First-principles data

Calculations on SnGeSSe [Pmn2_1, no. 31] with vdW-DF3-opt1 yield a computed band-gap energy of 0.65 eV.